At the DD-r²SCAN level, a Co$_{Y}$ center in cubic yttrium oxide (space group Ia$\bar{3}$) (Y site type: 6 × O at mean 2.28 Å, spin polarization 3 μB at q = -1 and 2 μB at q = -2, metastable minimum used for q = -1) (remark: a lower electronic state was found; such values missed their lab check) shows a reorganization energy in charge state -1, from the optimized geometry of charge state -2 of 1.64 eV and a reorganization energy in charge state -2, from the optimized geometry of charge state -1 of 1.60 eV. According to DD-r²SCAN, the Ba$_{Hf}$-Ta$_{Hf}$ complex in monoclinic hafnium oxide (spin magnetic moments of 1 and 0 μB in charge states 0 and -1, respectively, metastable in charge state -1) (remark: one charge is never the lowest (negative U); such values missed their lab check) has a reorganization energy in charge state 0, from the optimized geometry of charge state -1 of 1.32 eV, a Huang–Rhys factor in charge state 0, starting from the geometry of charge state -1 of 54, an effective mode energy in charge state 0, one-dimensional 0/-1 configuration coordinate of 21 meV, a reorganization energy in charge state -1, from the optimized geometry of charge state 0 of 1.70 eV, a Huang–Rhys factor in charge state -1, starting from the geometry of charge state 0 of 68 and an effective mode energy in charge state -1, one-dimensional 0/-1 configuration coordinate of 22 meV. According to DFT-HSE06, a Mn$_{Si}$ center in zinc-blende silicon carbide (μ$_{tot}$(q = -1) = 4 μB, μ$_{tot}$(q = -2) = 5 μB) (remark: such values missed their lab check) has a reorganization energy in charge state -1, from the optimized geometry of charge state -2 of 0.34 eV, a Huang–Rhys factor in charge state -1, starting from the geometry of charge state -2 of 5.0, an effective mode energy in charge state -1, one-dimensional -1/-2 configuration coordinate of 59 meV, a reorganization energy in charge state -2, from the optimized geometry of charge state -1 of 0.36 eV, a Huang–Rhys factor in charge state -2, starting from the geometry of charge state -1 of 5.2 and an effective mode energy in charge state -2, one-dimensional -1/-2 configuration coordinate of 62 meV. According to DFT-r2SCAN, the C$_{Si}$-V$_{O}$ complex in alpha-quartz silica (spin magnetic moments of 0 and 1 μB in charge states -2 and -3, respectively, metastable in charge state -2) (remark: it has rearranged away from the named sites; an unsure charge correction; from an extrapolated curve; such values missed their lab check) has a reorganization energy in charge state -3, from the optimized geometry of charge state -2 of 3.48 eV.